| Compound | Theory | Remark | Thermochemical threshold energy at 0 K [eV] |
|---|---|---|---|
| the gas-phase ion-pair formation e⁻ + MoF6 → MoF5⁺ + F⁻ + e⁻ | ωB97M-V//ωB97X-D3(BJ) | not checked against measurements | 10.44 |
| gas-phase ion-pair formation e⁻ + ZrCl(OMe)3 → Zr(OMe)3⁺ + Cl⁻ + e⁻ | PBE0-D3(BJ)//ωB97X-D3(BJ) | not checked against measurements | 7.48 |
| gas-phase dissociative electron attachment e⁻ + HfCp(OH)3 → HfCp(OH)2⁻ + OH | ωB97M-V//ωB97X-D3(BJ) | not checked against measurements | 5.32 |
| gas-phase electron-impact dissociative ionization e + InHBr₂ → InBr₂⁺ + H + 2e | CCSD(T)//ωB97X-D3(BJ) | not checked against measurements | 10.61 |